At the r2SCAN+D4 level, GeSi2As3 in Cm shows an incompressibility of 36 GPa.
According to DFT (r2SCAN), fergusonite yttrium orthoniobate has an incompressibility of 150 GPa.
According to r2SCAN+rVV10, PbSe2 in I4/mcm has an incompressibility of 54 GPa.
At the DFT (r2SCAN) level, cubic BaPdSi in P2₁3 shows an incompressibility of 68 GPa.